We ran r²SCAN+rVV10 on monoclinic CuNb2Te4 (#6) and found that its net moment is 0.00 μB per atom. When interstitial H in Nb5Ge (Cmmm) is calculated with r2SCAN meta-GGA, the change of the cell's net moment with one H atom added is 0.00 μB. When orthorhombic Ba2SrIr (#71) is calculated with r²SCAN+rVV10, the mean energy of a set of vacancies is 1.58 eV. We ran r2SCAN meta-GGA on a monoclinic Ti9In3O2(11-1) slab (#12) and found that its surface energy is 1.59 J/m². When orthorhombic LaNiAu2 (#63) is calculated with r2SCAN meta-GGA, the energy of formation is -0.62 eV per atom. We ran r2SCAN meta-GGA on hexagonal Ba3Pt2Sb3 (#189) and found that its shear modulus is 15 GPa and its Young's modulus is 40 GPa. When orthorhombic SmFe2B6 (#71) is calculated with r2SCAN meta-GGA, the energy of formation is -0.44 eV per atom. When an orthorhombic HfTiRe(211) slab (#74) is calculated with r2SCAN meta-GGA, the surface energy is 2.65 J/m². We ran r2SCAN meta-GGA on a hexagonal NdMgHg(11-21) slab (#189) and found that its surface energy is 0.96 J/m². When a monoclinic La12Y11AlO24(O2)12(11-1) slab (#8) is calculated with r2SCAN meta-GGA, the surface energy is 0.89 J/m². We ran r²SCAN+rVV10 on Zr3GeO (Cmcm) and found that its energy of formation is -1.66 eV per atom. When the (10-3) surface of Sn2P2Se6 (Pc) is calculated with r²SCAN+rVV10, the surface energy is 0.31 J/m². When the (331) surface of ScRh2Cd (Fm-3m) is calculated with r2SCAN meta-GGA, the work function is 4.07 eV. When hexagonal Fe2Be3B (#194) is calculated with r2SCAN meta-GGA, the bulk modulus is 181 GPa. We ran r2SCAN meta-GGA on Mg3TaIr4 (Im-3m) and found that its density is 14.20 g/cm³, its energy above competing phases is 45 meV/atom, its cohesive energy is 5.77 eV/atom and its states at Fermi level is 0.25 per eV per atom. When a cubic ZnSc2O4(311) slab (#227) is calculated with r2SCAN meta-GGA, the surface energy is 1.46 J/m². When Li4GeS4 (Pnma) is calculated with r²SCAN+rVV10, the density is 2.30 g/cm³, the energy above competing phases is -22 meV/atom and the cohesive energy is 3.75 eV/atom. Measurements on it find a density of 2.248 g/cm³ (orthorhombic, X-ray density). We ran the study of a defect (r²SCAN+rVV10, against HSE06's band edges) on interstitial O in CdSb2 (I4122) and found that its defect's formation energy in mid-gap, under the growth that favours it is 0.89 eV and its interstitial's formation energy in mid-gap, from its element is -1.60 eV. We ran r2SCAN meta-GGA on tetragonal Nd5AgTe4 (#87) and found that its density is 7.04 g/cm³, its energy above competing phases is 9 meV/atom and its states at Fermi level is 0.38 per eV per atom. We ran r²SCANh on orthorhombic ZnSiAsP (#24) and found that its net moment is 0.00 μB per atom. We ran r2SCAN meta-GGA on interstitial Al in Zr2AlC MAX phase (P63/mmc) and found that its binding energy of one added Al atom is 1.11 eV, its voltage for one added Al atom is 0.37 V, its volume that one added Al atom takes up is 6.3 Å³ and its change of the cell's net moment with one Al atom added is 0.00 μB. We ran r2SCAN meta-GGA on La4Pt3Te (Cmcm) and found that its bulk modulus is 73 GPa. We ran r2SCAN meta-GGA on monoclinic La2HgO2S2 (#12) and found that its net moment is 0.00 μB per atom. When orthorhombic CrCu48Sn15 (#42) is calculated with r2SCAN meta-GGA, the energy of formation is 0.04 eV per atom. When hexagonal Sc3ZrO (#194) is calculated with r2SCAN meta-GGA, the volume is 19.5 Å³ per atom. We ran r2SCAN meta-GGA on rhombohedral Zr4Ta2C5 (#166) and found that its volume is 13.3 Å³ per atom. When orthorhombic Sr3Rh2Sn7 (#65) is calculated with r2SCAN meta-GGA, the energy of the cheapest swap of two unlike atoms is 1.31 eV. We ran DFT (PBEsol) on triclinic Ca7Mg(O2)8 (#1) and found that its density is 3.25 g/cm³ and its energy above competing phases is 62 meV/atom. We ran HSE06 hybrid DFT on orthorhombic Na2PtSe2 (#36) and found that its computed least direct gap is 2.37 eV and its computed band gap with spin-orbit coupling is 1.80 eV. When tetragonal K4Ta3O10 (#139) is calculated with r2SCAN meta-GGA (remark: the magnetic order is undecided), the net moment is 0.06 μB per atom. When CaLaCr2O6 (Pmn21) is calculated with r2SCAN meta-GGA, the density is 5.67 g/cm³, the energy above competing phases is 11 meV/atom and the cohesive energy is 5.94 eV/atom. We ran the study of doping limits (r²SCAN+rVV10, against HSE06's band edges) on tetragonal Ag2CdGeTe4 (#82) and found that its n-type doping limit below the conduction-band bottom is 0.36 eV, its p-type doping limit above the valence-band top is 0.07 eV and its lower doping limit is 0.07 eV.